First-principles data

HfSSe (Se-Hf-S from the bottom) on GaSe bilayer in AbbA CaB stacking, bottom-up stacking notation, uppercase anions, strained into a commensurate 1×1 cell by HSE06 on r2SCAN+rVV10 geometries (remark: not checked against measurements) => valence band maximum relative to the vacuum above (at 0.17 of the way from Γ to K) -6.142 eV, share of the valence band maximum on layer 1 from the bottom 86 %, share of the valence band maximum on layer 2 from the bottom 14 %, conduction band minimum relative to the vacuum above (at M) -4.757 eV, share of the conduction band minimum on layer 1 from the bottom 0.00 %, share of the conduction band minimum on layer 2 from the bottom 100 %